formula  space group  system  functional  calculated width of the largest electronic gap close to EF [eV]  calculated ε(lowest unoccupied) − ε(highest occupied) [eV]
In5GaP3As3  Pmm2, orthorhombic  substitutional Ge on the P site (site 3 of 3), 1/6 substitution  hybrid DFT (HSE06)  0.464  0.000